{"formula": "an O vacancy with added N near the interface of SiO2 on Si(001) (model 3)", "case": "0.3 Å into the Si from interface 1", "xc": "DFT-r2SCAN", "remark": "one site in one model; a metastable level in HSE06; the same calculation in HSE06 missed its lab check", "(0/-1) charge transition level above the Si VBM [eV]": 0.20}